According to HISS, an O dangling bond (backed by one Si) near the interface of amorphous SiO2 on monolayer MoS2 (3.4 Å into the amorphous SiO2 from interface 2) (remark: one site in one model; shallow levels aren't counted) has a q_stable at EF = EV(monolayer MoS2) of 0.00 e and a ground-state defect charge q with εF at the monolayer MoS2 conduction-band minimum of -1 e.
At the HSE06+D3(BJ) level, a near-interface V_S–F defect in an a-Al2O3/ML MoS2 stack (z = 1.5 Å into the MoS2 monolayer, with z = 0 at interface 1) (remark: one site in one model; shallow levels aren't counted) shows a q_stable at EF = EV(monolayer MoS2) of 1 e and a ground-state defect charge q with εF at the monolayer MoS2 conduction-band minimum of -1 e.